DFT results

## rhombohedral GaAl4P3As2 (R3m, no. 160)
PBEsol results
E_f: -0.49 eV per atom

## rhombohedral CoNiSi4 (R-3m, no. 166)
LDA results
E_f: -0.49 eV per atom